Relaxed structures from a DFT study of Fe on Ge's site at the 30° Shockley partial in Ge (Fd-3m)

They can include metastable forms and reference structures, such as a clean host or a free molecule. Learned potentials proposed many of the starting structures, and made any amorphous part.

The defect in the dipole's cell (FeGe575, charge +2, net moment 4 μB), relaxed in r2SCAN:
576
Lattice="21.4749 -19.7064 0.976 20.3655 19.7064 -0.8394 0 0 16.0607" pbc="T T T"
Ge 12.512 9.426 -0.342
Ge 28.773 10.247 -0.278
Ge 17.221 6.148 -0.167
Ge 26.496 6.956 -0.184
Ge 19.521 9.419 -0.155
Ge 26.472 9.409 -0.199
Ge 14.849 10.242 -0.221
Ge 21.841 10.232 -0.151
Ge 14.872 12.716 -0.204
Ge 24.164 13.511 -0.151
Ge 21.944 2.861 -0.052
Ge 17.278 3.688 -0.095
Ge 24.249 3.682 -0.075
Ge 24.188 6.139 -0.136
Ge 19.543 6.958 -0.137
Ge 21.849 12.693 -0.122
Ge 17.212 13.523 -0.134
Ge 17.271 15.987 -0.053
Ge 24.206 15.97 -0.079
Ge 19.614 16.807 -0.031
Ge 19.749 -0.415 0.088
Ge 15.198 0.406 0.074
Ge 22.05 0.403 0.068
Ge 12.933 -0.429 0.154
Ge 12.97 -2.9 0.287
Ge 26.897 -2.869 0.27
Ge 29.318 -6.961 0.421
Ge 31.646 -3.622 0.438
Ge 10.746 -6.303 0.461
Ge 31.648 -6.11 0.517
Ge 10.74 -3.895 0.458
Ge 8.41 -7.025 0.582
Ge 6.141 -2.895 0.695
Ge 33.975 -2.74 0.741
Ge 6.207 -0.409 0.871
Ge 3.948 0.429 0.974
Ge 41.284 -0.428 1.117
Ge 38.996 0.417 1.17
Ge 4.237 2.887 1.208
Ge 6.604 3.689 1.28
Fe 34.269 -0.409 1.359
Ge 6.652 6.157 1.372
Ge 34.577 3.761 1.508
Ge 34.589 6.202 1.55
Ge 9 6.944 1.58
Ge 11.347 10.278 1.636
Ge 13.71 6.14 1.743
Ge 29.965 7.001 1.682
Ge 29.946 9.442 1.699
Ge 9.601 -0.652 1.79
Ge 11.435 2.813 1.752
Ge 32.295 2.917 1.752
Ge 13.755 3.674 1.83
Ge 27.671 6.148 1.811
Ge 16.037 6.963 1.824
Ge 16.024 9.429 1.798
Ge 18.353 10.239 1.847
Ge 25.312 10.223 1.816
Ge 25.312 12.676 1.839
Ge 18.457 2.864 1.937
Ge 25.424 2.864 1.933
Ge 20.771 3.679 1.943
Ge 27.722 3.691 1.872
Ge 20.71 6.138 1.88
Ge 23.025 6.952 1.871
Ge 23 9.409 1.854
Ge 18.368 12.703 1.876
Ge 20.695 13.517 1.892
Ge 23.072 16.805 1.948
Ge 25.565 0.405 2.027
Ge 20.75 15.977 1.971
Ge 16.287 -0.419 2.134
Ge 23.26 -0.417 2.064
Ge 30.155 -0.391 2.054
Ge 11.748 0.386 2.134
Ge 18.588 0.408 2.092
Ge 18.769 -16.817 2.2
Ge 21.089 -15.987 2.177
Ge 21.071 -3.689 2.211
Ge 16.422 -2.876 2.227
Ge 23.386 -2.874 2.216
Ge 21.143 -13.526 2.259
Ge 16.53 -12.689 2.314
Ge 23.469 -12.709 2.27
Ge 16.529 -10.237 2.34
Ge 23.486 -10.245 2.303
Ge 18.841 -9.421 2.3
Ge 25.814 -9.434 2.347
Ge 18.816 -6.964 2.284
Ge 25.802 -6.968 2.326
Ge 14.174 -6.166 2.35
Ge 21.13 -6.148 2.273
Ge 14.128 -3.711 2.293
Ge 28.091 -3.684 2.318
Ge 28.131 -6.151 2.404
Ge 9.582 -3.009 2.431
Ge 30.413 -2.827 2.386
Ge 30.494 -10.275 2.51
Ge 11.898 -9.464 2.461
Ge 11.882 -7.024 2.481
Ge 32.35 0.562 2.527
Ge 32.835 -6.939 2.561
Ge 7.254 -6.22 2.607
Ge 35.17 -6.108 2.742
Ge 7.277 -3.779 2.65
Ge 35.201 -3.604 2.79
Ge 7.579 0.378 2.796
Ge 37.582 -2.871 2.927
Ge 2.831 -0.428 2.974
Ge 0.546 0.417 3.036
Ge 37.796 -0.406 3.14
Ge 35.516 0.5 3.266
Ge 7.804 2.826 3.271
Ge 35.706 2.943 3.498
Ge 10.178 6.085 3.623
Ge 33.436 7.007 3.578
Ge 10.175 3.588 3.685
Ge 31.118 3.859 3.705
Ge 31.103 6.272 3.697
Ge 12.511 6.944 3.722
Ge 12.512 9.431 3.672
Ge 28.789 10.232 3.734
Ge 17.214 6.142 3.848
Ge 26.508 6.961 3.825
Ge 26.478 9.415 3.814
Ge 14.843 10.265 3.782
Ge 14.856 12.748 3.796
Ge 14.948 2.856 3.882
Ge 28.881 2.881 3.879
Ge 17.271 3.68 3.922
Ge 24.257 3.679 3.936
Ge 24.2 6.138 3.876
Ge 19.538 6.956 3.877
Ge 19.52 9.417 3.857
Ge 21.841 10.233 3.862
Ge 21.856 12.695 3.889
Ge 17.202 13.533 3.879
Ge 24.175 13.512 3.861
Ge 24.227 15.973 3.929
Ge 28.927 0.411 4.019
Ge 21.952 2.862 3.961
Ge 17.254 15.997 3.962
Ge 19.595 16.811 3.986
Ge 19.796 -0.413 4.089
Ge 26.654 -0.419 4.086
Ge 15.075 0.403 4.121
Ge 22.097 0.405 4.068
Ge 22.223 -16.817 4.179
Ge 17.651 -15.966 4.235
Ge 24.561 -15.987 4.197
Ge 17.595 -3.695 4.234
Ge 24.565 -3.694 4.247
Ge 19.899 -2.871 4.207
Ge 12.767 -0.454 4.231
Ge 17.679 -13.511 4.305
Ge 24.625 -13.524 4.282
Ge 19.994 -12.697 4.274
Ge 26.963 -12.714 4.344
Ge 20 -10.237 4.306
Ge 22.32 -9.425 4.307
Ge 15.346 -6.973 4.345
Ge 22.298 -6.964 4.291
Ge 17.653 -6.151 4.293
Ge 24.62 -6.155 4.317
Ge 12.971 -2.902 4.308
Ge 26.883 -2.869 4.287
Ge 13.07 -10.266 4.439
Ge 26.99 -10.242 4.369
Ge 15.37 -9.424 4.357
Ge 29.337 -6.945 4.439
Ge 29.329 -9.429 4.489
Ge 10.7 -6.175 4.484
Ge 31.674 -6.085 4.534
Ge 10.683 -3.712 4.489
Ge 31.687 -3.589 4.464
Ge 8.407 -7.025 4.598
Ge 6.185 -2.926 4.7
Ge 34.076 -2.83 4.85
Ge 6.403 -0.458 4.816
Ge 4.1 0.408 4.936
Ge 32.294 0.649 5.063
Ge 41.2 -0.422 5.151
Ge 38.901 0.426 5.221
Ge 4.26 2.877 5.21
Ge 34.448 -0.404 5.292
Ge 6.619 3.68 5.275
Ge 6.661 6.152 5.375
Ge 34.582 3.801 5.519
Ge 34.592 6.232 5.575
Ge 9.005 6.942 5.589
Ge 32.286 3.012 5.65
Ge 29.96 7.005 5.744
Ge 29.946 9.446 5.738
Ge 11.346 10.276 5.652
Ge 11.404 2.795 5.782
Ge 13.738 3.656 5.85
Ge 13.699 6.128 5.762
Ge 27.664 6.154 5.832
Ge 16.029 6.96 5.834
Ge 16.019 9.431 5.802
Ge 25.311 10.22 5.83
Ge 18.462 2.865 5.948
Ge 27.712 3.699 5.88
Ge 20.713 6.138 5.891
Ge 23.027 6.951 5.881
Ge 22.999 9.408 5.866
Ge 18.352 10.236 5.857
Ge 18.371 12.7 5.881
Ge 25.307 12.672 5.859
Ge 20.699 13.517 5.9
Ge 30.242 -0.37 5.98
Ge 25.417 2.865 5.955
Ge 20.774 3.68 5.955
Ge 20.757 15.979 5.974
Ge 23.082 16.807 5.951
Ge 16.324 -0.42 6.099
Ge 23.23 -0.418 6.111
Ge 18.616 0.409 6.074
Ge 25.524 0.408 6.09
Ge 18.754 -16.814 6.231
Ge 21.08 -15.986 6.199
Ge 21.068 -3.688 6.229
Ge 16.426 -2.877 6.233
Ge 23.381 -2.874 6.235
Ge 21.138 -13.524 6.277
Ge 16.536 -12.679 6.329
Ge 23.463 -12.704 6.288
Ge 23.486 -10.239 6.319
Ge 18.843 -9.417 6.318
Ge 18.815 -6.961 6.305
Ge 25.809 -6.959 6.341
Ge 21.128 -6.147 6.292
Ge 14.134 -3.714 6.313
Ge 28.105 -3.665 6.332
Ge 11.578 0.36 6.254
Ge 16.531 -10.229 6.357
Ge 25.816 -9.427 6.365
Ge 11.886 -7.028 6.444
Ge 14.179 -6.169 6.357
Ge 28.14 -6.136 6.417
Ge 30.438 -2.809 6.4
Ge 30.496 -10.278 6.524
Ge 11.899 -9.466 6.45
Ge 32.836 -6.944 6.584
Ge 7.247 -6.226 6.627
Ge 9.55 -3 6.579
Ge 7.255 -3.788 6.699
Ge 35.179 -6.148 6.791
Ge 35.218 -3.677 6.881
Ge 2.892 -0.424 6.923
Ge 7.396 0.415 6.917
Ge 37.581 -2.881 6.962
Ge 0.599 0.417 6.996
Ge 9.533 -0.647 7.25
Ge 37.749 -0.414 7.237
Ge 7.768 2.847 7.304
Ge 35.454 0.451 7.386
Ge 35.661 2.917 7.5
Ge 10.168 6.087 7.642
Ge 33.432 7.021 7.604
Ge 10.156 3.593 7.706
Ge 31.154 3.716 7.729
Ge 31.136 6.174 7.72
Ge 12.505 6.941 7.738
Ge 12.513 9.424 7.686
Ge 26.497 6.958 7.844
Ge 26.472 9.41 7.83
Ge 14.851 10.238 7.803
Ge 28.774 10.247 7.75
Ge 14.877 12.708 7.821
Ge 14.963 2.855 7.893
Ge 28.868 2.895 7.892
Ge 17.278 3.689 7.933
Ge 17.22 6.15 7.858
Ge 24.189 6.139 7.894
Ge 19.544 6.958 7.89
Ge 19.521 9.419 7.87
Ge 21.842 10.232 7.877
Ge 21.849 12.693 7.904
Ge 17.217 13.516 7.892
Ge 24.165 13.511 7.877
Ge 24.205 15.97 7.947
Ge 29.059 0.446 7.989
Ge 21.943 2.861 7.978
Ge 24.248 3.682 7.954
Ge 17.28 15.978 7.973
Ge 19.619 16.806 7.997
Ge 19.748 -0.414 8.118
Ge 26.757 -0.411 8.079
Ge 15.2 0.406 8.104
Ge 22.05 0.403 8.097
Ge 22.238 -16.818 8.185
Ge 24.574 -15.991 8.199
Ge 19.891 -2.871 8.224
Ge 12.934 -0.429 8.184
Ge 17.617 -15.979 8.258
Ge 17.666 -13.52 8.325
Ge 24.631 -13.528 8.29
Ge 19.985 -12.704 8.292
Ge 19.999 -10.242 8.322
Ge 22.319 -9.426 8.323
Ge 22.302 -6.964 8.305
Ge 24.625 -6.15 8.332
Ge 17.642 -6.148 8.311
Ge 17.586 -3.69 8.252
Ge 24.57 -3.688 8.261
Ge 12.97 -2.9 8.317
Ge 26.893 -2.866 8.3
Ge 26.97 -12.723 8.353
Ge 26.991 -10.249 8.382
Ge 15.364 -9.427 8.376
Ge 15.335 -6.975 8.365
Ge 13.051 -10.24 8.461
Ge 29.327 -9.433 8.503
Ge 29.331 -6.948 8.455
Ge 10.748 -6.304 8.492
Ge 10.74 -3.896 8.489
Ge 31.667 -3.596 8.494
Ge 8.41 -7.026 8.611
Ge 31.665 -6.092 8.554
Ge 6.141 -2.896 8.724
Ge 34.039 -2.832 8.894
Ge 6.207 -0.41 8.895
Ge 3.948 0.429 8.995
Ge 41.301 -0.428 9.138
Ge 39.019 0.418 9.197
Ge 4.237 2.886 9.236
Ge 6.604 3.688 9.309
Ge 34.267 -0.392 9.393
Ge 6.652 6.156 9.401
Ge 34.569 3.767 9.551
Ge 34.588 6.206 9.588
Ge 8.999 6.941 9.609
Ge 29.957 7.015 9.722
Ge 29.942 9.452 9.735
Ge 11.347 10.269 9.666
Ge 9.599 -0.653 9.819
Ge 11.435 2.811 9.781
Ge 32.264 2.996 9.775
Ge 13.71 6.138 9.772
Ge 27.666 6.155 9.845
Ge 16.027 9.422 9.824
Ge 25.312 10.224 9.846
Ge 13.754 3.672 9.86
Ge 27.712 3.7 9.906
Ge 20.71 6.139 9.91
Ge 16.039 6.958 9.851
Ge 23.025 6.952 9.902
Ge 22.999 9.41 9.883
Ge 18.355 10.234 9.875
Ge 18.373 12.697 9.903
Ge 25.311 12.677 9.869
Ge 20.699 13.514 9.921
Ge 18.457 2.866 9.967
Ge 25.418 2.867 9.965
Ge 20.772 3.68 9.974
Ge 20.754 15.975 10
Ge 23.076 16.804 9.978
Ge 23.252 -0.416 10.099
Ge 30.098 -0.394 10.072
Ge 18.589 0.41 10.124
Ge 25.551 0.409 10.065
Ge 18.77 -16.816 10.233
Ge 21.091 -15.987 10.207
Ge 21.068 -3.689 10.242
Ge 23.382 -2.874 10.246
Ge 16.288 -0.417 10.165
Ge 11.747 0.385 10.164
Ge 21.144 -13.527 10.289
Ge 16.53 -12.688 10.349
Ge 23.469 -12.71 10.3
Ge 23.486 -10.245 10.333
Ge 18.84 -9.421 10.331
Ge 18.815 -6.964 10.315
Ge 21.129 -6.148 10.303
Ge 14.128 -3.709 10.324
Ge 16.422 -2.875 10.258
Ge 16.528 -10.236 10.372
Ge 25.814 -9.434 10.378
Ge 25.802 -6.968 10.356
Ge 14.174 -6.164 10.382
Ge 28.13 -6.148 10.435
Ge 28.086 -3.681 10.35
Ge 30.407 -2.824 10.429
Ge 32.252 0.638 10.41
Ge 30.494 -10.279 10.54
Ge 11.897 -9.461 10.5
Ge 11.882 -7.022 10.516
Ge 9.581 -3.009 10.461
Ge 32.842 -6.952 10.595
Ge 7.254 -6.222 10.638
Ge 7.276 -3.78 10.68
Ge 35.191 -6.166 10.795
Ge 7.575 0.377 10.825
Ge 35.241 -3.7 10.879
Ge 37.61 -2.9 10.965
Ge 2.845 -0.429 10.998
Ge 0.564 0.415 11.06
Ge 37.903 -0.444 11.192
Ge 35.647 0.391 11.312
Ge 7.803 2.824 11.3
Ge 35.705 2.875 11.5
Ge 33.437 6.999 11.62
Ge 10.173 3.584 11.714
Ge 31.107 3.877 11.749
Ge 10.176 6.081 11.653
Ge 31.097 6.284 11.738
Ge 12.513 9.421 11.703
Ge 12.511 6.937 11.752
Ge 26.476 9.418 11.847
Ge 14.85 10.235 11.82
Ge 28.788 10.234 11.772
Ge 14.873 12.704 11.838
Ge 14.948 2.856 11.913
Ge 28.875 2.887 11.91
Ge 17.214 6.143 11.879
Ge 24.198 6.139 11.909
Ge 19.538 6.956 11.909
Ge 26.506 6.964 11.86
Ge 19.521 9.418 11.888
Ge 21.842 10.232 11.893
Ge 21.857 12.694 11.921
Ge 17.212 13.512 11.913
Ge 24.175 13.511 11.892
Ge 21.951 2.863 11.994
Ge 17.271 3.681 11.953
Ge 24.256 3.68 11.971
Ge 17.267 15.972 12.001
Ge 24.227 15.973 11.96
Ge 19.605 16.803 12.02
Ge 19.796 -0.412 12.123
Ge 26.649 -0.415 12.121
Ge 22.097 0.406 12.105
Ge 28.918 0.416 12.053
Ge 22.227 -16.819 12.208
Ge 24.563 -15.989 12.226
Ge 19.898 -2.87 12.238
Ge 15.075 0.403 12.152
Ge 17.639 -15.984 12.265
Ge 17.676 -13.526 12.336
Ge 24.625 -13.526 12.312
Ge 19.99 -12.705 12.304
Ge 19.998 -10.244 12.336
Ge 22.317 -9.429 12.337
Ge 22.295 -6.967 12.321
Ge 17.652 -6.151 12.324
Ge 24.617 -6.156 12.346
Ge 17.594 -3.695 12.266
Ge 24.559 -3.696 12.276
Ge 12.97 -2.901 12.339
Ge 26.874 -2.867 12.316
Ge 12.766 -0.453 12.261
Ge 26.963 -12.716 12.374
Ge 26.989 -10.245 12.399
Ge 15.37 -9.425 12.39
Ge 15.346 -6.973 12.377
Ge 13.071 -10.271 12.475
Ge 29.328 -9.433 12.518
Ge 29.336 -6.95 12.467
Ge 10.699 -6.173 12.517
Ge 10.681 -3.709 12.52
Ge 31.688 -3.602 12.497
Ge 8.405 -7.023 12.632
Ge 31.673 -6.096 12.562
Ge 6.185 -2.927 12.731
Ge 6.403 -0.459 12.849
Ge 34.08 -2.855 12.881
Ge 4.099 0.406 12.97
Ge 32.337 0.619 12.982
Ge 41.25 -0.433 13.188
Ge 38.973 0.415 13.248
Ge 4.259 2.876 13.241
Ge 34.486 -0.435 13.309
Ge 6.619 3.678 13.305
Ge 6.66 6.149 13.405
Ge 34.599 3.745 13.541
Ge 34.601 6.191 13.602
Ge 9.004 6.938 13.619
Ge 32.299 2.973 13.655
Ge 11.345 10.267 13.681
Ge 11.404 2.795 13.812
Ge 13.699 6.127 13.794
Ge 29.962 7.001 13.788
Ge 16.022 9.421 13.843
Ge 29.946 9.443 13.776
Ge 13.737 3.655 13.881
Ge 27.715 3.698 13.916
Ge 20.712 6.139 13.923
Ge 27.664 6.154 13.866
Ge 16.03 6.954 13.871
Ge 23.026 6.952 13.913
Ge 22.998 9.409 13.898
Ge 18.354 10.232 13.893
Ge 25.31 10.221 13.863
Ge 18.374 12.696 13.921
Ge 25.306 12.673 13.892
Ge 20.701 13.514 13.935
Ge 30.281 -0.375 13.978
Ge 18.461 2.866 13.98
Ge 25.42 2.865 13.99
Ge 20.774 3.681 13.987
Ge 20.761 15.975 14.011
Ge 23.085 16.806 13.985
Ge 16.323 -0.42 14.131
Ge 23.236 -0.417 14.147
Ge 18.614 0.409 14.107
Ge 25.532 0.407 14.13
Ge 21.083 -15.987 14.229
Ge 18.762 -16.82 14.257
Ge 21.14 -13.526 14.307
Ge 23.465 -12.705 14.318
Ge 23.485 -10.241 14.349
Ge 18.841 -9.421 14.348
Ge 18.814 -6.965 14.335
Ge 21.127 -6.149 14.322
Ge 14.133 -3.713 14.344
Ge 21.067 -3.69 14.26
Ge 16.426 -2.877 14.264
Ge 23.38 -2.875 14.265
Ge 11.576 0.36 14.286
Ge 16.536 -12.69 14.358
Ge 16.53 -10.237 14.387
Ge 25.815 -9.43 14.394
Ge 25.806 -6.962 14.369
Ge 14.178 -6.169 14.388
Ge 28.137 -6.14 14.443
Ge 28.096 -3.669 14.354
Ge 30.427 -2.818 14.421
Ge 11.898 -9.467 14.482
Ge 11.885 -7.028 14.476
Ge 30.494 -10.283 14.553
Ge 32.833 -6.955 14.612
Ge 9.549 -2.999 14.61
Ge 7.245 -6.224 14.66
Ge 7.254 -3.786 14.732
Ge 35.181 -6.177 14.813
Ge 35.214 -3.715 14.904
Ge 37.58 -2.893 14.986
Ge 2.898 -0.425 14.964
Ge 0.607 0.414 15.042
Ge 7.394 0.415 14.951
Ge 37.792 -0.426 15.229
Ge 9.532 -0.646 15.282
Ge 7.768 2.848 15.336
Ge 35.488 0.349 15.451
Ge 35.667 2.85 15.532
Ge 33.438 7.006 15.623
Ge 10.156 3.594 15.737
Ge 10.168 6.088 15.673
Ge 31.151 6.138 15.75
Ge 31.184 3.666 15.761
Ge 12.505 6.942 15.77
Ge 14.963 2.855 15.925
Ge 28.883 2.884 15.919
Ge 29.112 0.438 16.016
Ge 26.792 -0.413 16.109
Ge 22.238 -16.819 16.217
Ge 24.573 -15.993 16.231
Ge 17.611 -15.994 16.284
Ge 24.63 -13.53 16.321
Ge 19.984 -12.709 16.322
Ge 22.302 -6.965 16.335
Ge 17.642 -6.15 16.34
Ge 17.586 -3.692 16.282
Ge 24.572 -3.688 16.29
Ge 19.891 -2.872 16.255
Ge 17.665 -13.532 16.353
Ge 26.968 -12.727 16.383
Ge 26.987 -10.255 16.412
Ge 19.998 -10.246 16.351
Ge 15.364 -9.43 16.404
Ge 22.319 -9.428 16.353
Ge 15.334 -6.978 16.394
Ge 24.626 -6.151 16.361
Ge 13.053 -10.251 16.485
Ge 29.322 -9.442 16.532
